First-principles data

GGA-PBEsol predicts that interstitial B in a stack of amorphous HfO2 and amorphous SiO2 between TiN(001) electrodes with 1.7 more O per nm² (1.5 Å from the electrode's outer plane at interface 1 (with the amorphous HfO2), 8.6×10¹³ per cm²) (remark: one site in one model) has a number of electrons the electrode gains from the defect, from Bader analysis of 1.58 and a Bader charge of the B atom of 2.23 e.